Computed values

With r2SCAN + harmonic transition-state theory, we obtain for a Si dangling bond (backed by three Si, a centre of the Pb family) near the interface of SiO2/Si(001) (0.9 Å into the Si from interface 1, total charge 0, reaction: Si-H + H′2 → Si-H′ + HH′) (remark: one path at one site in one model; only H's modes are counted; no tunnelling; the same calculation in HSE06 missed its lab check) a forward kinetic isotope effect, kH/kD, at 125 °C of 2.3, a forward kinetic isotope effect, kH/kD, at 400 °C of 2.2, a kinetic isotope effect on the reverse rate constant, kH/kD, at 125 °C of 2.5 and a kinetic isotope effect on the reverse rate constant, kH/kD, at 400 °C of 2.2.
Calculations on the reaction AlH3(N(CH3)3)* → AlH3* + N(CH3)3* on Al-terminated RuAl(100) precovered with 22.3 Ru per nm² (slab cell with a surface area of 1.07 nm²) with harmonic transition-state theory on RPBE//rev-vdW-DF2 (remark: a bond is so stretched that an adsorbate may be little more than its pieces; the program warned about an electronic state; a pose with a barely broken bond is lower; an adsorbed state may be short-lived; it may split as it lands; the layer has a lower arrangement that the search missed; the layer is metastable; may be too fast, as any rise to the separated fragments isn't counted) yield a log10 of the rate constant of the forward reaction in s⁻¹ at 200 °C of -5.3, a log10 of the rate constant of the forward reaction in s⁻¹ at 300 °C of -2.1 and a log10 of the rate constant of the forward reaction in s⁻¹ at 400 °C of 0.2.
With harmonic transition-state theory on r2SCAN+rVV10//rev-vdW-DF2, we obtain for chlorine transfer to the surface (WO2Cl2* → WO2Cl* + Cl*) on tetragonal WSi2(112) with Si termination and an initial Cl adatom density of 8.0 nm⁻² (slab cell with a surface area of 1.24 nm²) (remark: the same calculation in rev-vdW-DF2 missed its lab check on clean surfaces' barriers; the layer has a lower arrangement that the search missed; the saddle has no imaginary mode on a rigid slab; the surface itself rearranges; the layer rearranges into a higher form than its reference, and a lower one may exist; may include a further rebuilding of the surface; may be too fast, as any rise to the separated fragments isn't counted) a log10 of the probability of reaction per impinging gas molecule at 300 °C, provided the layer does not block it of 0.0.
Calculations on Te_As–Ga_As in GaAs (charge 0, spin 1/2, about Cs symmetry, nucleus: As with 4 Ga at 2.46 to 2.47 Å, 3.99 Å from the atom with the most spin) with DD-PBE0 on HSE06 geometries (remark: the isotropic part lacks core polarization) yield a Fermi contact hyperfine constant of ⁷⁵As of 45.9 MHz and a ⁷⁵As dipolar hyperfine coupling A_dip (A∥ = A_iso + 2A_dip) of 22.9 MHz.
With DFT (r2SCAN), we obtain for H_i–F_O in bixbyite Sc2O3 (charge 0, C1 symmetry, atom: the defect's H, with 4 Sc and 6 O as neighbours) an on-site IFC along the stiffest principal axis (rest of the lattice fixed) of 7.12 eV/Å², an intermediate principal value of the onsite force-constant tensor Φii (all other atoms clamped) of 5.62 eV/Å², an on-site IFC (softest axis, other atoms fixed) of 2.90 eV/Å² and a harmonic zero-point energy difference (H minus D) of 63 meV.
With r2SCAN ΔSCF on r2SCAN+rVV10 geometries, we obtain for an O atom (in C5H7O2; bonded to C, and to La of the surface) of reacted acetylacetone (enol) (split into C5H7O2 (on La) and H (on O)) on hydroxyl-covered hexagonal La2O3(0001) bearing 10.0 OH groups per square nanometer (adsorbate coverage of 0.83 per nm²) (remark: not checked against measurements; one of several forms of this termination; the surface is metastable, as it has a lower form; other products may be lower; a little less sure, as it converged slowly) a core-level shift (CLS) of O 1s with respect to O bound to C in the free acetylacetone molecule of -2.12 eV and a final-state shift ΔEf of the O 1s level relative to O bonded to C in gaseous 2,4-pentanedione of -1.34 eV.
Calculations on the reaction SiH2Cl2* → SiHCl2* + H* on Si-terminated TaSi2(10-12) precovered with 7.9 CH3O per nm² (1.53 nm² cell) with rev-vdW-DF2 (remark: this method missed its lab check on clean surfaces' barriers; the layer has a lower arrangement that the search missed; the surface itself rearranges; counts from the reactant's rearranged layer; the top may be too high, as its layer is in a higher form than the reactant's; the search may have missed a lower arrangement of the layer; may include a further rebuilding of the surface; the barrier may be too low, as DFT didn't follow the whole path) yield an apparent activation barrier, referenced to the gas-phase reactant of 0.42 eV.
Calculations on the reaction Ge-Ge + HCl → Ge-Cl + H-Ge of one molecule with one Ge-Ge bond in amorphous phase of GeSe (at one 2.52 Å bond picked as typical, with the attacked Ge bonded to 4 Ge, and the leaving Ge to 2 Se and 2 Ge at angles of 85°, 114° and 120° to the bond, with the molecule beside it, before it reacts) with r2SCAN+rVV10 (remark: a learned potential made the glass) yield an internuclear distance r(Ge–Ge), attacked atom to leaving atom of 2.56 Å, a distance between the attacked Ge and the Cl of the molecule of 3.79 Å, a d(Cl_molecule–H_transferred) of 1.34 Å and a separation between the departing germanium and the hydrogen being transferred of 3.73 Å.